Simulation summary

MgIr6Al5 (space group Immm) was studied in r²SCAN, where its flat-surface absorptance averaged over the solar spectrum equals 47 %, its daylight transmittance at a film thickness of 200 nm equals 0.00 %, its plasmonic quality factor −ε_1/ε_2 at 555 nm equals 0.00, its reflectance (555 nm) equals 44 % and its 555 nm reflectivity contrast between light polarizations equals 0 points.
FeGa4 (space group Im-3m, #229) was studied in G₀W₀@PBEsol, where its inelastic lifetime τ of 2 eV electrons from PBEsol-based G0W0 equals 4.6 fs, its electron inelastic mean free path at 2 eV (G0W0 on top of PBEsol) equals 4.4 nm, its electron inelastic mean free path at 5 eV (G0W0 on top of PBEsol) equals 2.3 nm, its G0W0/PBEsol hot-hole lifetime at 2 eV equals 6.9 fs, its hole λ_inel (2 eV, G₀W₀ on PBEsol) equals 1.6 nm and its ratio of majority-spin to minority-spin electron inelastic mean free paths at 2 eV (G0W0 on PBEsol) equals 1.8.
Ti3GaO (space group Pm-3m) was studied in r²SCAN, with independent particles, where its k_film(193 nm) equals 2.54, its film n at 193 nm equals 0.97 and its film thickness required to reach an optical density of 3 at 193 nm equals 44 nm.
CoTi2O5 (space group Cmcm, #63) was studied in r²SCAN+U with independent particles and r²SCAN+U's gap, where its variation of the optical absorption onset with polarisation equals 0.06 eV, its high-frequency dielectric constant ε_∞ in the independent-particle approximation equals 5.33, its linear absorption coefficient at a wavelength of 589 nm equals 0.00 per μm and its maximum theoretical power conversion efficiency (PCE) of a solar absorber layer 50 nm thick equals 2.4 %.
Within GGA-PBEsol, Ru5Si3 (space group Pbam, #55) is found to have a D_calc of 9.60 g/cm³, an energy relative to competing phases of 48 meV/atom and a D(E_F) of 0.78 per eV per atom.
Within r²SCAN, BaAgIn2Sn (space group I4mm, #107) is found to have a magnetic moment of 0.00 μB/atom.
Na2ZnSiO4 (space group Pc) was studied in Boltzmann equation in r²SCAN, where its wave-like tunneling fraction of the lattice thermal conductivity at 300 K from the Boltzmann transport equation with r2SCAN equals 6.81 %, its κ_ph anisotropy (most conductive over least conductive direction) at T = 300 K in r2SCAN equals 1.56, its lattice thermal conductivity along the least conductive direction at 300 K (r2SCAN) equals 4.21 W/(m K), its mean fractional phonon linewidth ⟨Γ/ω⟩ at T = 300 K from r²SCAN equals 2.6 % and its direction-averaged lattice contribution to the thermal conductivity at 300 K from Boltzmann transport theory at the r2SCAN level equals 5.28 W/(m K).
Ga3AlP4 (space group P-43m) was studied in HSE, where its calculated band gap E_g equals 2.30 eV.
Within r²SCAN, CdBeS2 (space group Pna2_1, #33) is found to have a minimum principal piezoelectric strain coefficient for a field along the polar axis of -2.2 pC/N, a maximum thickness-shear electromechanical coupling coefficient k² of 1.4 %, a maximum e31,f of 0.30 C m⁻² and a max. harvester FoM e31,f²/ε of 1.1 GPa.
Sr6MgZr(BO3)6 (space group R-3) was studied in r²SCAN, where its formation energy equals -3.09 eV/atom.
The (310) facet of Ga2AlN3 (space group Cmc2_1, #36) was studied in r²SCAN, where its surface formation energy equals 2.04 J/m².
Within AMSET without the carriers' screening of phonons (r²SCAN's bands fitted to HSE06's, with spin-orbit coupling), Au2InGaO4 (space group P-3m1) is found to have a S (AMSET, p = 10¹⁹ cm⁻³, T = 600 K) of 488 μV/K, a Fröhlich scattering rate for holes in the pristine material at 600 K of 139.0 per ps and a polar optical phonon (POP) fraction of intrinsic hole scattering at 600 K of 85 %.
Within r²SCAN, SrCoF5 (space group P2_1/c, #14) is found to have a maximum local magnetic moment of 3.05 μB, a magnetic polarization J of 0.00 T and a magnetic energy difference ΔE = E_other − E_FM (lowest-energy other order) of -37 meV per magnetic atom.
K2AsS3 (space group P2_1/c, #14) was studied in r²SCAN, where its mean atomic volume equals 30.3 Å3/atom.
The (102) facet of Al4SnSb2Te (space group I-42m, #121) was studied in r²SCAN+rVV10, where its ionization potential (IP) equals 5.03 eV.
Sr4MnTi3O12 (space group R-3m, #166) was studied in r²SCAN+U, where its magnetic moment equals 0.00 μB/atom.